DFT results

Task: estimate the r²SCAN result for Cu2CoO3 in No. 59.
Answer: max. atomic moment 2.49 Bohr magnetons, saturation magnetisation μ_0M_s 0.00 T and E(lowest non-FM order) − E(FM) -80 meV per magnetic atom

Task: estimate the r²SCAN result for KBaScH6 in No. 187 (nonmagnetic calculation).
Answer: formation enthalpy -0.49 eV per atom